Calculated properties

a free-standing (011) slab of polar orthorhombic (Pca21) HfO$_2$ with 8 cation layers (polar axis: c, surface substitution: O by NH, 3 per face, cell area: 37 Å²) was studied in r2SCAN+rVV10 (remark: not checked against measurements; it may have no barrier to the lower form; sensitive to the arrangement of H; only metastable; the k-mesh can miss a band edge), where its ionisation potential at the negatively polarised face equals 4.54 eV and its electron affinity χ of the negatively poled surface equals 1.78 eV. a freestanding (001)-oriented film of TiO$_2$ in the α-PbO$_2$ structure (Pbcn, 6 cation layers thick) (planes indexed in a 4.5 × 5.5 × 4.9 Å lattice, (2×1) surface mesh, loading of 5 H$_2$O/50 Å² on each face) was studied in r2SCAN+rVV10 (remark: not checked against measurements; some molecules are loosely bound and turn easily; sensitive to the arrangement of H; the k-mesh can miss a band edge), where its IP (average of both sides) equals 6.71 eV, its E$_{vac}$ − E$_{CBM}$ averaged over both faces equals 3.62 eV and its calculated band gap (counting any surface states) equals 3.08 eV. Within r2SCAN+rVV10, an unsupported (101) nanosheet comprising 6 cationic layers of t-Hf$_{0.5}$Zr$_{0.5}$O$_2$ (P42/nmc) (Miller indices w.r.t. a = 3.6, b = 3.6, c = 5.2 Å, alternating Hf/Zr planes, clean, 1 V_O and 2 Lu_Hf per 45 Å², dopants in the outermost cation plane) (remark: not checked against measurements; the doped film is only metastable; the k-mesh can miss a band edge; 4f levels left out) is found to have an ionization energy of the surface near the dopants of 6.68 eV, an E$_{vac}$ − E$_{VBM}$ at the far surface of 7.00 eV, an electron affinity (EA) at the face closest to the dopants of 2.42 eV, an electron affinity (EA) at the face farther from the dopants of 2.74 eV and a calculated band gap (counting any surface states) of 4.26 eV. Within HSE06 on r2SCAN+rVV10 geometries, an unsupported (100) nanosheet comprising 3 cationic layers of t-Hf$_{0.5}$Zr$_{0.5}$O$_2$ (P42/nmc) (indexing cell: 3.6 × 3.6 × 5.2 Å, cation order: alternating Hf/Zr planes, adsorbates: none) (remark: not checked against measurements; the film left that phase as it relaxed, and what it became depends on the search; the k-mesh can miss a band edge) is found to have an ionisation energy on the higher-vacuum-level side of 8.58 eV, an EA (higher-vacuum-level surface) of 2.94 eV and a calculated band gap (counting any surface states) of 5.64 eV.